Simulation summary

Calculations on the transition state in the aqueous cleavage of the Ga-O bond of Ga(OH)2(H2O)-OSn(OH)3 (a cluster model of an oxide of In, Ga, Zn or Sn, such as IGZO or ITO) by water (3 further explicit waters, in pure water, hydrolysis; at this point: Ga-O breaks) with ωB97M-V/SMD//B3LYP-D4 yield a Ga-O Wiberg bond order (bond to the leaving group) of 0.09. With ωB97M-V/SMD//B3LYP-D4, we obtain for the second transition state in the aqueous cleavage of the Ga-O bond of Ga(OH)2(H2O)-OZn(OH)(H2O)2 (a cluster model of an oxide of In, Ga, Zn or Sn, such as IGZO or ITO) by HF (3 further explicit waters, etchant at 1 mol/L, a path on which the metal first binds the new group; at this point: Ga-O breaks) a Ga-O Wiberg bond order (bond to the leaving group) of 0.10.